DFT results

| Crystal | Space group | Method | Log moment slope with log volume | Hydrostatic bulk modulus [GPa] |
|---|---|---|---|---|
| V₂Nb₅ | I4/mmm, tetragonal | r²SCAN | 4.62 | 146 |